Q: What does r²SCAN+rVV10 give for O on S's site in Ge4SeS3 in P-1 (an ordered alloy, on the 2i site with 3 Ge neighbours at a mean 2.43 Å)?
A: The Bader charge on O for defect charge state q = 0 is -1.27 e and the Bader charge on O for defect charge state q = -2 is -1.28 e.